DFT-r2SCAN predicts that MgRe/a-Al2O3 (remark: a learned potential made the glass; this method failed a lab check: effective work function on HfO₂) has an effective work function of 3.45 eV.
r2SCAN+rVV10 with HSE06 band edges predicts that R-3c AlF3(10-14) on F-43m ZnSe(110) has a valence offset (film less substrate) of -6.24 eV and a conduction offset (film less substrate) of 2.17 eV.
r2SCAN+rVV10 with HSE06 band edges predicts that the orthorhombic Y3TaO7(110)/rhombohedral SnSb2Te4(0001) interface has a valence offset (film less substrate) of -2.84 eV and a conduction offset (film less substrate) of 2.00 eV.
r2SCAN+rVV10 predicts that single-layer α-In2Se3 (tetrahedral In down) in contact with ZrTe2 has a unrelaxed work of separation of 0.274 J/m², a spacing of 3.25 Å, a work function of the contact of 5.04 eV and a change of vacuum level on adding the sheet of 1.33 eV.
r2SCAN+rVV10 predicts that P4/nmm InBi(102) on Pnna BiNbO4(010) has a shortest distance across of 2.16 Å and an interface dipole of 1.15 eV.
r2SCAN+rVV10 predicts that a rhombohedral LiTaO3(11-20)/rhombohedral BiAlO3(11-20) junction has a shortest distance across of 1.87 Å.
r2SCAN+rVV10 gives a cubic TiW(110) [bcc (110)]/cubic Ag2MoO4(110) junction (remark: this method failed a lab check: work of separation) a work of separation of 3.84 J/m².
r2SCAN+rVV10 gives a MgCu2-type ScNi2(100)/tetragonal SnO2(100) junction (remark: this method failed a lab check: work of separation) a work of separation of 3.79 J/m².
r2SCAN+rVV10 with HSE06 band edges predicts that the trigonal CaMg2As2(0001)/hexagonal Al5C3N(0001) interface has a valence offset (film less substrate) of 0.910 eV and a conduction offset (film less substrate) of 0.451 eV.
r2SCAN+rVV10 gives a (11-20)-oriented HgGa4Sb4Te surface (R3m) a surface energy of 0.6 J/m².
HSE06 + spin-orbit coupling gives the junction between InxGa1−xAs (x = 0.75) and InxGa1−xAs (x = 0.25), coherently strained to (001)-oriented InP an electron barrier from the first layer into the second of 0.182 eV, a hole barrier from the first layer into the second of -0.0220 eV, a calculated first layer's gap of 0.448 eV and a calculated second layer's gap of 0.609 eV.
HSE06 with r2SCAN's spin-orbit shift gives CaI2 on PtSSe a calculated lower sheet's gap of 2.11 eV and a calculated upper sheet's gap of 4.65 eV.
r2SCAN+rVV10 predicts that the Ir(001)/MgF2(110) interface (remark: this method failed a lab check: a work of adhesion's change between two substrates) has a work of separation of 0.670 J/m², a work of adhesion (at most twice the metal's surface energy) of 0.671 J/m² and a contact angle of 144 degrees.
r2SCAN+rVV10 gives a TaN(10-11) [P-6m2]/tetragonal BaSe3(100) junction, fit 4 (remark: this method failed a lab check: work of separation) a work of separation of 3.41 J/m².
r2SCAN with HSE06 band edges predicts that Tl/Si(110) has an electron barrier of 0.710 eV and a hole barrier of 0.409 eV.
r2SCAN+rVV10 gives a rock-salt NiO(100)/tetragonal KN3(001) junction a work of separation of 0.409 J/m², a shortest distance across of 2.57 Å and an interface dipole of 0.377 eV.
r2SCAN with hybrid band edges gives a-Ta0.7Hf0.3O2.35 on 4H-SiC (remark: a learned potential made the glass) a hole barrier of 2.10 eV.
HSE06 + spin-orbit coupling gives the junction between AlxGa1−xN (x = 0.75) and AlN, coherently strained to (0001)-oriented AlN (remark: this method failed a lab check: barrier for holes) a hole barrier from the first layer into the second of 0.135 eV.
r2SCAN+rVV10 predicts that the Zn(0001)/C-terminated WC(0001) interface has a work of separation of 2.72 J/m², a work of adhesion (at most twice the metal's surface energy) of 1.15 J/m², a contact angle of 0 degrees and a spacing of 1.71 Å.
r2SCAN+rVV10 predicts that SrPd2P2 (I4/mmm) has a net magnetic moment of 0.0 μB per atom.
r2SCAN+rVV10 with HSE06 band edges predicts that the rhombohedral Ge4As2Te7(0001)/trigonal CaMg2Sb2(0001) interface has a valence offset (film less substrate) of -0.332 eV and a conduction offset (film less substrate) of -1.34 eV.
r2SCAN+rVV10 predicts that a tetragonal ZnGeP2(110)/cubic KBr(110) junction has a work of separation of 0.282 J/m², a shortest distance across of 2.48 Å and an interface dipole of 1.50 eV.
r2SCAN+rVV10 predicts that Pnma PdSi(111) on I-4 BAsO4(100) has a shortest distance across of 1.60 Å and an interface dipole of -0.912 eV.
r2SCAN+rVV10 with HSE06 band edges gives the orthorhombic MgTi2O5(001)/cubic BaSnO3(110) interface a valence offset (film less substrate) of -0.0594 eV and a conduction offset (film less substrate) of 1.81 eV.
r2SCAN+rVV10 predicts that a NaCl-type LiI(100)/cubic Si(100) junction, fit 3 has a shortest distance across of 2.58 Å and an interface dipole of -1.44 eV.
r2SCAN+rVV10 predicts that Fdd2 PtF4(010) on Imm2 SrSi6N8(010) has a work of separation of 4.33 J/m², a shortest distance across of 1.59 Å and an interface dipole of 2.52 eV.
HSE06 + spin-orbit coupling gives ZnS0.125Se0.875/GaP0.625Sb0.375 on ZnSe(110) a hole barrier from the first layer into the second of -1.23 eV and a calculated first layer's gap of 2.34 eV.
r2SCAN+rVV10 gives a CsCl-type ErMg(110)/cubic CeO2(110) junction (remark: this method failed a lab check: work of separation) a work of separation of 2.89 J/m².
DFT-HSE06 gives TlSe-type TlInTe2 a calculated band gap of 1.1 eV. Measurements on it find a band gap of 0.86 eV (indirect).
r2SCAN+rVV10 with HSE06 band edges gives Pnma PtSi(011) on Ia-3 Y2O3(110) (remark: this method failed a lab check: a barrier's change between two metals on one substrate) an electron barrier of 1.75 eV and a hole barrier of 3.93 eV.
r2SCAN+rVV10 gives a cubic TiN(100)/PbFCl-type NdSF(001) junction a shortest distance across of 2.94 Å and an interface dipole of -1.66 eV.
r2SCAN+rVV10 predicts that I41/amd TiO2(112) on I-42d CaGeN2(001) has a work of separation of 2.43 J/m², a shortest distance across of 1.80 Å and an interface dipole of 1.19 eV.